When Pb3SnS4 in R-3m (at 2 GPa) is calculated with SCAN, the cell volume per atom is 25.0 Å^3/atom. We ran PET-OMat-S (machine-learned potential) on HfZrTiTe3S3 in P1 (remark: doubtful: it includes the strain energy of another functional's geometry) and found that its E_f is -1.13 eV atom⁻¹. When AuInSn2 in P4/mmm is calculated with HSE06, the E_f is 0.02 eV atom⁻¹. We ran HSE06 on CaCu4Sn in F-43m and found that its bulk modulus B_0 is 85 GPa. We ran WC on Cr2Ru5Ir in I4/mmm (remark: not the ground state; doubtful: it includes the strain energy of another functional's geometry) and found that its formation energy referenced to the Pm-3m phases of CrIr3 and CrRu3 is -17.09 meV atom⁻¹. We ran PBEsol+DMFT on Sc2TiPtN in P4/mmm and found that its calculated energy gap is 0.00 eV. We ran r2SCAN on MgMn2O3 in Immm (remark: not the ground state) and found that its cell volume per atom is 10.5 Å^3/atom. We ran SevenNet-0 (machine-learned potential) on K3Ag3BiP in R3m and found that its cell volume per atom is 31.2 Å^3/atom.